Calculated properties

Mg2HgO3 (C2/c) by r²SCAN => mean distance between the mercury site and the 6 closest atoms 2.382 Å
Fe3 La2 Si6 Y1 (C2/m) by r²SCAN+SOC => average volume per atom 17.5 Å3/atom
Hg4 S7 Se1 Zn4 (P3m1) by r²SCAN => enthalpy of formation -0.57 eV per atom
Bi1 Ti1 Zn1 (I4/mmm) by PBEsol+DMFT => largest long-lived d-shell local moment in the paramagnetic state 0.347 Bohr magnetons, largest instantaneous d-electron local moment 1.701 Bohr magnetons, QP mass enhancement 1.322
C1 Ge1 Si6 Sn4 (P1) by r²SCAN => highest phonon frequency at q = 0 for the cell used in the calculation 632.5 cm⁻¹, excess enthalpy over a mechanical mixture of C2 Si6CGe5 and C2 Si6CSn5 24.85 meV per atom
ordered Sn0.875Ge0.125 (Cm), under 2 GPa by r²SCAN => largest Ge–ligand distance in the first coordination shell 2.688 Å, volumetric strain -3.961 %
Pt2 S2 Se4 Sn1 (C2/m) by HSE06+D3(BJ) (remark: without LO-TO splitting) => top zone-centre optical mode 319 cm⁻¹
ScGe2SbSe2S3 (Cm) by HSE06 => average volume per atom 24.6 Å3/atom